Simulation summary

tetragonal Cd4HgSe5 (I-4)
functional: PET-OMAD-S (machine-learned potential)
G_VRH: 14.72 GPa
VRH-averaged elastic modulus E: 40.28 GPa
elastic stiffness c11: 67.00 GPa
elastic stiffness c12: 40.84 GPa
elastic stiffness c13: 45.63 GPa
elastic stiffness c33: 61.95 GPa

rhombohedral GaZn3Y4 (R-3m), at 3 GPa
functional: DFT (PBEsol)
N(E) within ~0.2 eV of EF: 0.961 states/eV per atom

orthorhombic CoOBr (Pmmn)
functional: DFT (LDA)
average volume per atom: 15 A^3/atom

monoclinic NiPd5 (C2/m)
functional: hybrid DFT (HSE06)
remark: doubtful: the cell isn't fully relaxed
net magnetic moment μ: 0.5 μ_B/atom